DFT results

Within r2SCAN meta-GGA, Li₂Sn₂Te₃ in R-3m is found to have a calculated band gap of 0.87 eV. dicalcium aluminate in Pbam was studied in HSE06 hybrid DFT, where its calculated band gap equals 4.64 eV. Within HSE06 hybrid DFT, Sr₂Bi₃FeO₁₂ in C2/m is found to have a calculated band gap of 2.81 eV. Sr₅(AsO₄)₃F apatite was studied in an optimally tuned hybrid with spin-orbit coupling, where its calculated band gap equals 7.65 eV.